First-principles data

(10-14) KYTe2 surface (space group R-3m) | r2SCAN+rVV10 | surface energy 0.41 J/m2
Sc6CN2 (space group C2/m), (20-1) surface | r2SCAN | surface energy 1.42 J/m2
(110) Nb4SiTe4 surface (space group Pbam) | r2SCAN+rVV10 | surface energy 0.16 J/m2
LiIr4Al3 (space group I4/mmm), (100) surface | r2SCAN | surface energy 2.47 J/m2
CsPt4Ge4 (space group I4/m), (310) surface | r2SCAN | surface energy 0.71 J/m2
(11-1) CoTi4S8 surface (space group C2/m) | r2SCAN | surface energy 0.47 J/m2
(100) TaNiB2 surface (space group Pnma), non-spin-polarized | r2SCAN+rVV10 | surface energy 3.56 J/m2
(10-12) Hf3OsCu2 surface (space group P-3m1) | r2SCAN | surface energy 2.00 J/m2
UWC2 (space group Pnma), (110) surface | r2SCAN | surface energy 2.45 J/m2
(210) Fe5Zn4 surface (space group I4/mmm) | r2SCAN | surface energy 1.74 J/m2
(110) Sc5Rh2In4 surface (space group Pbam) | r2SCAN | surface energy 1.38 J/m2
(112) ScC surface (space group Pnma) | r2SCAN | surface energy 1.74 J/m2
ScTi3C4 (space group Pm-3m), (100) surface | r2SCAN | surface energy 1.68 J/m2
(010) CsYI4 surface (space group C2/c) | r2SCAN+rVV10 | surface energy 0.12 J/m2
(001) Ba8Sr8HfTi15O48 surface (space group Imm2) | r2SCAN | surface energy 1.07 J/m2
(111) Ti3Ta2MoB4 surface (space group Amm2) | r2SCAN | surface energy 3.26 J/m2
(210) CaPdSn surface (space group Pnma) | r2SCAN | surface energy 0.88 J/m2
Ge2P2Se5 (space group P-3m1), (01-14) surface | r2SCAN+rVV10 (remark: perhaps lowered by a distortion) | surface energy 0.24 J/m2
(410) BaLu2O4 surface (space group Pnma) | r2SCAN | surface energy 1.22 J/m2
Hf4CuGe4 (space group C2/m), (001) surface | r2SCAN | surface energy 1.63 J/m2
(110) AgHg2GaTe4 surface (space group I-42m) | r2SCAN+rVV10 | surface energy 0.33 J/m2
(101) HoPdAs surface (space group Pnma) | r2SCAN | surface energy 1.36 J/m2
(12-32) Ba7CaMn4Fe4O24 surface (space group R3m) | r2SCAN | surface energy 0.74 J/m2
(110) PbGe7 surface (space group P-43m) | r2SCAN | surface energy 0.88 J/m2